Computed values

## BaAlZn₂Ga₂ (P-3m1), keeping the BaMgZn₂Ga₂ lattice
GGA-PBEsol results
ρλ along the c-axis: 24.81 10⁻¹⁶ Ω m²

## PtNiSi (P4₂/mmc)
r2SCAN meta-GGA results
ρλ along the c-axis: 6.665 10⁻¹⁶ Ω m²

## SrMgCu₂Ge₂ (P-3m1), keeping the SrMgZn₂Ge₂ lattice
GGA-PBEsol results
ρλ along the c-axis: 18.48 10⁻¹⁶ Ω m²

## LaCuSi (I-4m2)
r2SCAN meta-GGA results
remark: doubtful
ρλ along the c-axis: 27.27 10⁻¹⁶ Ω m²

## Ta₂VC₂Si (I4mm)
r2SCAN meta-GGA results
ρλ along the c-axis: 225.6 10⁻¹⁶ Ω m²

## RhPdZnGa (P4mm)
BEEF-vdW results
ρλ along the c-axis: 20.02 10⁻¹⁶ Ω m²

## PtAlSi (P4/nmm)
r2SCAN meta-GGA results
ρλ along the c-axis: 15.73 10⁻¹⁶ Ω m²

## MgLaNi2As2 (P-3m1)
r2SCAN meta-GGA results
ρλ along the c-axis: 15.28 10⁻¹⁶ Ω m²

## Ti₂HfMo₂ (R-3m)
r2SCAN meta-GGA results
ρλ along the c-axis: 8.208 10⁻¹⁶ Ω m²

## ZnLaRu₂Ge₂ (P4mm)
r2SCAN meta-GGA results
ρλ along the c-axis: 31.73 10⁻¹⁶ Ω m²

## Mg₂Pd₃Sb (P-3m1)
r2SCAN meta-GGA results
ρλ along the c-axis: 13.04 10⁻¹⁶ Ω m²

## La₂RhCuC (P4/mmm), keeping the La₂RhAuC lattice
GGA-PBEsol results
ρλ along the c-axis: 15.94 10⁻¹⁶ Ω m²

## Sc₃MgIn₂ (P4/mmm)
r2SCAN meta-GGA results
ρλ along the c-axis: 36.06 10⁻¹⁶ Ω m²

## PtAg5 (P4/mmm)
GGA-PBEsol results
ρλ along the c-axis: 12.28 10⁻¹⁶ Ω m²
energy relative to the P-62m phase: -6.03 meV atom⁻¹

## Zr₃NbAg₂ (P4/mmm), keeping the Zr₃NbPd₂ lattice
GGA-PBEsol results
ρλ along the c-axis: 15.93 10⁻¹⁶ Ω m²

## AgCu₂Sn₂ (P-6m2)
GGA-PBEsol results
ρλ along the c-axis: 11.53 10⁻¹⁶ Ω m²

## SrRhGeSi₂ (I4mm)
r2SCAN meta-GGA results
ρλ along the c-axis: 16.90 10⁻¹⁶ Ω m²

## TiSnTe (P4/nmm)
GGA-PBEsol results
remark: doubtful: two programs disagree under PBEsol
ρλ along the c-axis: 185.6 10⁻¹⁶ Ω m²

## BaSrPd2P2 (P-3m1)
r2SCAN meta-GGA results
remark: doubtful: two programs disagree under PBEsol
ρλ along the c-axis: 193.9 10⁻¹⁶ Ω m²

## CaSc2Au3 (P4/mmm)
r2SCAN meta-GGA results
ρλ along the c-axis: 21.95 10⁻¹⁶ Ω m²

## WPtGe (P4/nmm)
GGA-PBEsol results
ρλ along the c-axis: 31.43 10⁻¹⁶ Ω m²
ν (Hill average): 0.344
longitudinal sound velocity v_l (polycrystalline): 3.913 km s⁻¹
aggregate shear-wave velocity V_S: 1.910 km s⁻¹
elastic Debye temperature θ_D: 254.0 K

## CoIrSi₄ (R-3m)
r2SCAN meta-GGA results
ρλ along the c-axis: 18.94 10⁻¹⁶ Ω m²

## MgLaPd2Ge2 (P-3m1)
r2SCAN meta-GGA results
ρλ along the c-axis: 17.73 10⁻¹⁶ Ω m²

## BaPtZn₂Si (I4mm), keeping the BaPtZn₂Ge lattice
GGA-PBEsol results
ρλ along the c-axis: 17.85 10⁻¹⁶ Ω m²

## GaZn₅ (P-6m2)
r2SCAN meta-GGA results
ρλ along the c-axis: 9.778 10⁻¹⁶ Ω m²

## Zn₂Sc₂Zr (I4/mmm)
r2SCAN meta-GGA results
ρλ along the c-axis: 28.90 10⁻¹⁶ Ω m²

## SrSn₂ (P-3m1)
GGA-PBEsol results
remark: doubtful
ρλ along the c-axis: 147.1 10⁻¹⁶ Ω m²

## SrCd₂Sn₂ (I4/mmm), keeping the SrCd₂Ge₂ lattice
GGA-PBEsol results
ρλ along the c-axis: 10.78 10⁻¹⁶ Ω m²

## Mo₂Al (I4/mcm)
r2SCAN meta-GGA results
ρλ along the c-axis: 7.777 10⁻¹⁶ Ω m²

## SrMgSi₄ (P6/mmm)
GGA-PBEsol results
ρλ along the c-axis: 18.50 10⁻¹⁶ Ω m²

## CaNbB₄ (P6/mmm)
r2SCAN meta-GGA results
ρλ along the c-axis: 19.22 10⁻¹⁶ Ω m²

## CaPt₂BP (I4mm)
r2SCAN meta-GGA results
ρλ along the c-axis: 14.11 10⁻¹⁶ Ω m²